Computed values

We ran PBEsol on HSE06 geometries on substitutional Pt on the Ga site in gallium monoarsenide (charge +1, spin 1, about Cs symmetry, nucleus: As with 4 Ga at 2.45 to 2.46 Å, 6.2 Å from the atom with the most spin, mean of 2 alike, the higher in isotropic coupling's size of 2 such) (remark: the ground state is unsure; sensitive to the k-mesh) and found that its quadrupole coupling constant e²qQ/h of ⁷⁵As is 14.1 MHz and its spin density integrated over the atom's Voronoi cell is 0.027 electrons.